Computed values

crystal, symmetry, case, functional, remark, result
unmodified Cu2O (111) surface, -, "ordered monolayer of the amine C8H19N (R-NH2 → RNH2*, R = octyl), Γ = 4.84 molecules nm⁻², 3/cell", BEEF-vdW on rev-vdW-DF2 geometries, this kind of calculation missed its lab check; such changes were mostly too negative; a non-stoichiometric surface may be more stable; not every molecule is bonded to the surface; includes a rearrangement of the surface, "ΔΦ (vacuum level shift, no band bending) -2.50 eV"
the gas-phase dissociation CHFCl2⁻ (in loosely held pieces) → CHCl2 + F⁻, -, -, ωB97M-V//ωB97X-D3(BJ), not checked against measurements, dissociation energy D_0 2.01 eV
reaction SiCH3* → CH3* + Si* on Si-terminated C54-TiSi2(111), -, -, rev-vdW-DF2, not checked against measurements; the surface itself rearranges, energy of reaction with all species adsorbed separately 0.33 eV
diamond cubic Si, Fd-3m, "As on Si's site next to interstitial C, net spin 1 μB at charge 0 and 0 μB at charge -1", HISS, it has rearranged away from the named sites, ΔQ (0/-1) 0.91 amu^½ Å; largest single-atom relaxation between charge states 0 and -1 0.06 Å
hexagonal zinc oxide, P63mc, "interstitial hydrogen atom at an I₂-type stacking fault on (0001), defect charge of +1", HSE06 on r2SCAN geometries, not checked against measurements, "minimum segregation energy over sites in the planar fault, for the side of the polar fault on which the defect has the lower energy, negative if bound to the fault -0.005 eV; dopant segregation energy at the most favorable site near the fault, taken from the side of the polar fault with the lower dopant energy, negative values meaning segregation is favored -0.026 eV"
substitutional N at the O site in amorphous InGaZnO4 quenched at 270 K/ps, -, "on the O site with neighbors Ga (1.87 Å), Ga (1.92 Å), In (2.18 Å) and Zn (2.22 Å) in the pristine host", DFT (r2SCAN), "a learned potential made the glass; not checked against measurements, and a related check on crystals missed; a single hole may be bound too weakly; one site in one model; may include the glass's own relaxation", donor ionization energy (1+/0) 0.86 eV; (0/1-) level's depth below the conduction band minimum 0.61 eV; (1+/0) level relative to the valence band maximum 0.30 eV; acceptor ionization energy (0/1-) 0.55 eV
carbon replacing one host atom in the outermost plane of the tungsten (100) surface, -, C moves off-site on relaxation, rev-vdW-DF2, "this method missed its lab check on pure metals; metastable, as the impurity lies lower away from the site", "ΔE for host + CH4(g) → host with C in place of one W + 2 H2(g) + W(s) 0.80 eV; impurity segregation energy, E(this site) − E(same site type 4.6 Å deep) -3.24 eV"
Ti(N(CH3)2)2Cl2* + Al(CH3)3* → Ti(N(CH3)2)2Cl* + Al(CH3)3Cl* on the Al-terminated γ-TiAl(110) surface, -, -, optB88-vdW//rev-vdW-DF2, "the same calculation in rev-vdW-DF2 missed its lab check; the saddle is only one stage's, and another may be higher; DFT didn't follow the whole path", "ETS − EIS, with the reactants adsorbed separately as the initial state 0.65 eV"
Ir(111) with one fcc-bound O atom per four top-layer Ir atoms (2×2 periodicity), -, "C atom (in CO; bonded to O, and to 3 Ir of the surface) of reacted Mo(CO)6 (split into C5MoO5 (on Ir and O) and CO (on Ir)), areal coverage of 0.98 per square nanometer", PBEsol ΔSCF on r2SCAN+rVV10 geometries, not checked against measurements; other products may be lower, C 1s core-level shift (work function of the adsorbate-free surface added) with respect to C bound to O and Mo in gaseous molybdenum hexacarbonyl -2.03 eV
(10-10) surface of β-Si3N4 with NH2 and NH coverages of 4.5 and 4.5 nm⁻², -, "C atom (in C3H9Si; bonded to 3 H and Si; one of 3 alike) of the adsorbed product of the step N-H* + SiMe3(NMe2) → N-SiMe3* + HNMe2, areal coverage of 0.76 per square nanometer", r2SCAN on r2SCAN+rVV10 geometries, the product may have lower forms, Bader charge on C in the ground state -0.72 e; q_Bader(C) with the core hole (hole charge included) -1.37 e; Bader electrons gained by the adsorbate upon core-hole creation (overestimates the charge transfer) 0.11; range of initial-state C 1s core-level shifts among like atoms (max − min) 0.08 eV
pristine Ru(0001), -, "C atom (in C4H11OSi; bonded to 3 H and Si) of reacted SiMe3(OEt) (split into C4H11OSi (on Ru) and CH3 (on Ru)), areal coverage of 0.99 per square nanometer", r2SCAN+rVV10, other products may be lower, minimum bond distance r_min(C–H) 1.09 Å; largest bonded C–H distance 1.10 Å; carbon–silicon bond length 1.88 Å; vertical position with respect to the top non-H surface atom prior to adsorption 3.2 Å
the gas-phase reaction SnMe3(hmds) → SnMe3 + hmds, -, hmds: bis(trimethylsilyl)amido, a collision-limit estimate on r2SCAN-D4//PBE0-D3(BJ), not checked against measurements, log10 of an upper bound on the high-pressure rate constant in s⁻¹ at 200 °C -13.9; log10 of an upper bound on the high-pressure rate constant in s⁻¹ at 300 °C -7.8; log10 of an upper bound on the high-pressure rate constant in s⁻¹ at 400 °C -3.6
[MnF3(H2O)3] + F⁻ = [MnF4(H2O)2]⁻ + H2O in water, -, -, ωB97M-V/C-PCM//B3LYP-D4 with no outer waters, the same calculation in ωB97M-V/SMD missed its lab check, base-10 logarithm of the binding constant K at 25 °C 15.4
gas-phase dissociative electron attachment e⁻ + Hdmap → dmap + H⁻, -, "parent molecule: 1-dimethylamino-2-propanol, dmap: 1-dimethylamino-2-propoxyl radical", r2SCAN-D4//ωB97X-D3(BJ), not checked against measurements, thermochemical threshold at 0 K 3.36 eV
a-HfO2 between two Ti3AlC(001) contacts, -, added Si atom (bonded to 4 O at 1.61 to 1.66 Å; 3.2 Å into the amorphous HfO2 from the electrode's outer plane) at Si on Hf's site (3.2 Å into the amorphous HfO2 from the electrode's outer plane) in a stack, DFT (r2SCAN), one small model of the interface; the stack's own moments are left out, Bader charge on Si in the ground state 3.31 e; number of screening electrons drawn onto the core-hole atom in states within roughly 1 eV of the Fermi energy 0.11
"strontium-doped ZrO2 in the polar Pca2_1 phase, Sr on 3.12% of cation sites with compensating V_O on 1.56% of O sites", -, "(001) film, εxx = εyy = -1%, single SQS cell (Zr31SrO63)", r2SCAN+rVV10, not checked against measurements, "orientationally averaged static dielectric constant, clamped cell 24.3; film k value (static, out-of-plane, fixed strain) 27.1; average high-frequency dielectric constant ε∞ 5.00; ε11^S (static, a = long axis) 20.8; clamped static relative permittivity along b 24.8; static dielectric constant along the polar c axis at fixed strain 27.1"